According to r2SCAN meta-GGA, SrMg4Ga [Cmcm] has a magnetic moment of 0.00 μ_B/atom.